crystal & space group & case & functional & remark & result \\
\hline
MgMnAu2 & Fm-3m & - & SevenNet-l3i5 (machine-learned potential) & - & formation energy -0.35 eV/atom \\
B3AlP3As & Pmm2 & - & PBEsol & - & transverse speed of sound in a polycrystal 4.951 km/s; elastic Debye temperature 678.7 K \\
NbInF3 & Pm-3m & - & SCAN & - & density of states within about 0.2 eV of the Fermi level 1.342 states/eV per atom \\
YNi2Ga & P63/mmc & -4.5% biaxial strain in the (0001) plane & BEEF-vdW & - & density of states within about 0.2 eV of the Fermi level 0.619 states/eV per atom; energy relative to the unstrained cell 51.76 meV/atom; mean in-plane stress, positive in tension -10.93 GPa \\
ZnAuSb & P63mc & -1.5% isotropic strain within the (0001) plane & PBEsol & - & density of states within about 0.2 eV of the Fermi level 0.407 states/eV per atom; mean in-plane stress, positive in tension -0.943 GPa \\
Ge4SeTe3 & Pm & -1.6% uniaxial strain along [100] & r²SCAN+rVV10 & - & hole mass (harmonic mean over directions) 0.116 m_e; energy relative to the unstrained cell 1.062 meV/atom; uniaxial stress, positive in tension -0.741 GPa \\
NbFeIrNi & Pmmm & uud state & PBEsol & - & mean distance to the nearest neighbour 2.621 Å \\
Cu2InSn & Pmc21 & - & r²SCAN+SOC & doubtful: it includes the strain energy of another functional's geometry & energy relative to the Pmmn structure 54.60 meV/atom \\
C2H4N2S2 & P21/c & at 4 GPa & DD-r²SCANH & - & computed smallest direct gap 3.875 eV \\
Cd2Zn5Se7 & R3m & - & PBEsol & - & volume 24.0 Å³/atom \\
Ti4RuPt & P4/mmm & - & r2SCAN & - & volume 15.5 Å³/atom \\
NaLiTa2S4 & P-3m1 & - & r²SCAN+D3(BJ) & - & volume 16.3 Å³/atom \\
CrV2MoO6 & R3 & -1.6% isotropic strain within the (0001) plane & PBEsol & - & lattice constant a 4.659 Å; lattice constant c 15.03 Å; density 6.096 g/cm³; mean distance to the nearest neighbour 1.941 Å; shortest distance from Cr to its first shell of neighbours 1.923 Å; longest distance from Cr to its first shell of neighbours 1.984 Å \\
Cd2NF & I41/amd & - & PBEsol & - & volume 14.6 Å³/atom \\
CaHfN2 & Imma & C2/m order & HLE17 & - & density of states within about 0.4 eV of the Fermi level 0.081 states/eV per atom \\
MgHgTe2 & Amm2 & - & LDA & - & energy relative to the I-42d order -3.229 meV/atom \\
CrInO4 & P-3m1 & at the lattice parameters of MoInO4 & HSE06 & - & mean distance to the nearest neighbour 1.798 Å; mean distance from the Cr site to its 4 nearest neighbours 1.639 Å \\
SnSi2O6 & C222 & +2.4% isotropic strain within the (001) plane & r2SCAN & - & energy relative to the unstrained cell 5.255 meV/atom; mean in-plane stress, positive in tension 2.304 GPa \\
TiAgF6 & P-1 & - & SCAN & doubtful: it includes the strain energy of another functional's geometry & formation energy -2.75 eV/atom \\
CsRb3Cu2Sn2 & Pm & - & PET-OMAD-S (machine-learned potential) & - & volume 38.4 Å³/atom \\
Ga4AlP5 & I-4m2 & - & r2SCAN & - & lattice constant a 3.860 Å; lattice constant c 27.23 Å; density 3.772 g/cm³; mean distance to the nearest neighbour 2.361 Å; shortest distance from P to its first shell of neighbours 2.360 Å; longest distance from P to its first shell of neighbours 2.365 Å \\
Ca2TeCl2 & P-3m1 & - & r²SCAN+D3(BJ) & - & lattice constant a 4.499 Å; lattice constant c 7.882 Å; density 3.349 g/cm³; mean distance to the nearest neighbour 2.882 Å \\
IrAg2Ni & I4/mmm & - & vdW-DF-C09 & - & computed band gap 0.00 eV \\
Au6InSn2 & C2/m & +2.25% shear, axes [100] and [010] & BEEF-vdW & - & density of states within about 0.2 eV of the Fermi level 0.351 states/eV per atom \\
Cd4OTe3 & P3m1 & - & PBEsol & - & formation energy -0.37 eV/atom \\
Ge2Sn4Se5Te & P3m1 & - & HSE06 & doubtful: it includes the strain energy of another functional's geometry & formation energy -0.29 eV/atom \\
Sn3Si2GeN8 & Cm & - & PBEsol & - & computed smallest direct gap 1.130 eV \\
ScHfP2 & R-3m & - & LDA & - & density of states within about 0.2 eV of the Fermi level 0.351 states/eV per atom; mean Fermi velocity 6.737 10⁵ m/s \\
Ir3Al & I4/mcm & +1% isotropic strain within the (001) plane & r2SCAN & - & computed band gap 0.00 eV \\
PdAu5Zn4 & Cmmm & - & r2SCAN & - & density of states within about 0.2 eV of the Fermi level 0.267 states/eV per atom \\
ScNiGa & P-62m & under uniaxial strain of +3% in the [1-100] direction, other dimensions fixed & r2SCAN & - & mean distance to the nearest neighbour 2.574 Å; shortest distance from Ga to its first shell of neighbours 2.465 Å; longest distance from Ga to its first shell of neighbours 3.133 Å \\
Sc2TaCo & Imm2 & - & HSE06 & - & density of states within about 0.2 eV of the Fermi level 0.453 states/eV per atom; mean Fermi velocity 4.533 10⁵ m/s \\